{"formula": "the reaction Mo(cyclo[CCHCHCHCHCH])* → Mo* + cyclo[CCHCHCHCHCH]* on Mo(321) precovered with 7.2 C per nm²", "case": "1.11 nm² cell", "xc": "RPBE//rev-vdW-DF2", "remark": "the surface itself rearranges; the layer rearranges into a higher form than its reference, and a lower one may exist; the barrier may be far too high, as the path may not begin at the reactant's lowest pose", "reaction barrier measured from the adsorbed reactant [eV]": 1.37}
{"formula": "(CH3)2NNH2(ads) → N(CH3)2(ads) + NH2(ads) on Rh(111) at an acac precoverage of 1.9 nm⁻²", "case": "1.57 nm² cell, acac: acetylacetonate", "xc": "r2SCAN+rVV10//rev-vdW-DF2", "remark": "the same calculation in rev-vdW-DF2 missed its lab check on clean surfaces' barriers; the slab's lower magnetic state isn't used", "reaction barrier measured from the adsorbed reactant [eV]": 0.69}